DFT results

CH₂C(CH₂)NH/NiSi(010) (Ni/Si-terminated, axis convention b < a < c) by rev-vdW-DF2 -> d(C_ads–Si_surf), shortest 1.92 Å, d(C_ads–Ni_surf), shortest 2.19 Å, d(N_ads–Si_surf), shortest 1.81 Å, longest C–H bond in the adsorbed species 1.10 Å, maximum C–C bond distance in the adsorbate 1.49 Å, length of the C–N bond in the adsorbed state 1.37 Å